Simulation summary

Compound	Symmetry	Functional	Computed band gap [eV]	experiment
silver aluminium sulfide (AgAlS2)	#160	DFT-HSE06	2.73	AgAlS2 (chalcopyrite, I-42d): band gap = 3.13 eV
Zr5Mo	#12	DFT-r2SCAN	0.00	-
TlYTe4	#140	DFT-HSE06	0.54	-
BaPd5Sb4	#82	DFT-PBEsol	0.00	-
Na4Pd2TeSe2S	#8	DFT-HSE06	1.51	-
BaSrF4	#123	DFT-HSE06	8.53	-
V7SbO20	P1	DFT-HSE06	2.93	-
BaZr2CoNiBiSb2	#156	DFT-HSE06	0.20	-